Task: estimate the optB86b-vdW result for Sr₂IrPtGe₆ in Amm2.
Answer: volume 20.8 Å³ per atom

Q: What does SevenNet-l3i5 (machine-learned potential) give for Mg₃BAsO₃ in P6₃/mmc?
A: The volume is 14.2 Å³ per atom.

Q: What does HSE06 give for HfZrPt₂Ga₄ in Amm2?
A: The volume is 16.7 Å³ per atom.

Q: What does AM05 give for Hf₄ZnGa in I422?
A: The volume is 18.8 Å³ per atom.

Task: estimate the optPBE-vdW result for Co₂AlSi₂ in P-3m1.
Answer: volume 12.5 Å³ per atom

Q: What does PBEsol give for PdNi₂Al₃ in P4/mmm?
A: The volume is 12.5 Å³ per atom.

Q: What does HSE06 give for SrOs₂O₆ in P-31m?
A: The volume is 14.0 Å³ per atom.

Q: What does MACE-MPA-0 (machine-learned potential) give for MgMnNi₄Au₂N₂ in I4/mmm (remark: not the ground state)?
A: The volume is 12.0 Å³ per atom.

Task: estimate the r2SCAN result for SnGe₂SiO₈ in P2/m.
Answer: volume 9.6 Å³ per atom

Task: estimate the optPBE-vdW result for Nb4Ru in I4/m.
Answer: volume 17.2 Å³ per atom

Q: What does PBEsol give for Ag₂Au₂Sn in Cm?
A: The volume is 17.9 Å³ per atom.

Task: estimate the PBEsol result for PdAu₄In in P-1.
Answer: volume 17.1 Å³ per atom